Within PBEsol on HSE06 geometries, a pair made of a beryllium dopant on a gallium site and an iron dopant on a gallium site in wurtzite GaN (charge -1, spin 5/2, about C1 symmetry, nucleus: Ga with 4 N at 1.93 to 1.96 Å, 3.22 Å from the atom with the most spin) (remark: the isotropic part lacks core polarization) is found to have a Fermi contact term for ⁶⁹Ga of 11.3 MHz and an axial hyperfine coupling constant b of ⁶⁹Ga (with A∥ = a + 2b) of 1.13 MHz.
K on Ga's site in beta-Ga2O3 in C2/m (charge +1, spin 3/2, on the Ga site with 4 O at a mean 1.84 Å, about C1 symmetry, nucleus: Ga with 6 O at 1.93 to 2.09 Å, 1.98 Å from the atom with the most spin) was studied in DD-PBE0 on HSE06 geometries (remark: a lower, rearranged state exists; the isotropic part lacks core polarization), where its Fermi contact term for ⁶⁹Ga equals -28.4 MHz and its axial hyperfine coupling constant b of ⁶⁹Ga (with A∥ = a + 2b) equals 0.12 MHz.